| compound | case | functional | remark | result |
|---|---|---|---|---|
| Zr-site co-substituted BaZrO3 perovskite (1 Y + 1 Nb, 8-f.u. cell) | lowest arrangement found, stress-free, space group P4/m, pseudocubic axes a ≤ b ≤ c, single domain at 0 K and fixed strain | GGA-PBEsol | not checked against measurements | permittivity between fields of ±1 MV/cm (along b) 92.0; polarization induced by 1 MV/cm (along b) 8.05 μC/cm²; energy density stored at 1 MV/cm (along b) 3.36 J/cm³ |
| a (111) superlattice of perovskite BaTiO3 and BaZrO3 | 2 and 2 cation planes in turn, stress-free, space group Cm, pseudocubic axes a ≤ b ≤ c, single domain at 0 K and fixed strain | r²SCAN+rVV10 with PBEsol's Born charges and ε∞ | this method missed its lab check; functionals disagree on whether it's polar; the cell is polar, so this may be a frozen ferroelectric's response | permittivity between fields of ±1 MV/cm (normal to the layers) 115; polarization induced by 1 MV/cm (normal to the layers, in the stiffer sense) 8.59 μC/cm²; energy density stored at 1 MV/cm (normal to the layers, in the stiffer sense) 4.27 J/cm³; polarization induced by 1 MV/cm (normal to the layers, in the softer sense) 11.64 μC/cm²; energy density stored at 1 MV/cm (normal to the layers, in the softer sense) 6.27 J/cm³ |
| Mg/La co-doped SrZrO3 perovskite (1 Mg replacing Zr and 2 La replacing Sr per 8 f.u.) | lowest arrangement found, stress-free, space group P1, pseudocubic axes a ≤ b ≤ c, single domain at 0 K and fixed strain | GGA-PBEsol | not checked against measurements; the cell is polar, so this may be a frozen ferroelectric's response | permittivity between fields of ±1 MV/cm (along a) 34.9; polarization induced by 1 MV/cm (along a, in the stiffer sense) 2.99 μC/cm²; energy density stored at 1 MV/cm (along a, in the stiffer sense) 1.49 J/cm³; polarization induced by 1 MV/cm (along a, in the softer sense) 3.01 μC/cm²; energy density stored at 1 MV/cm (along a, in the softer sense) 1.50 J/cm³ |
| 16-formula-unit anatase TiO2 cell containing 1 substitutional In_Ti and 1 interstitial Li_i | lowest arrangement found, stress-free, space group Pmm2, the ideal anatase cell's axes a ≤ b, single domain at 0 K and fixed strain | DFT-LDA | the same calculation in r2SCAN+rVV10 missed its lab check; functionals give different space groups; the cell is polar, so this may be a frozen ferroelectric's response | permittivity between fields of ±1 MV/cm (along b) 71.7; polarization induced by 1 MV/cm (along b) 6.26 μC/cm²; energy density stored at 1 MV/cm (along b) 2.81 J/cm³ |